Within HSE, a near-interface Si vacancy in HfO2/Si(001) (4.6 Å into the Si from interface 2, the lower (001) face of Si against HfO2, at a site bonded to 4 Si) (remark: one site in one model) is found to have an integrated spin density in charge state +1 of 1 μB, a R_min(Si-Si) across the vacancy (charge +1) of 2.73 Å and a Hirshfeld spin population of the most spin-polarized atom, Si, charge state +1 of 0.42 μB.
Within HSE, an N vacancy near the interface of Si3N4 on polar Al0.25Ga0.75N surfaces (3.9 Å into the Al0.25Ga0.75N from interface 1, the metal face, (0001), of Al0.25Ga0.75N against Si3N4, at a site bonded to 4 Ga) (remark: one site in one model) is found to have an integrated spin density in charge state +2 of 1 μB, a R_min(Ga-Ga) across the vacancy (charge +2) of 3.37 Å and a Hirshfeld spin population of the most spin-polarized atom, Ga, charge state +2 of 0.16 μB.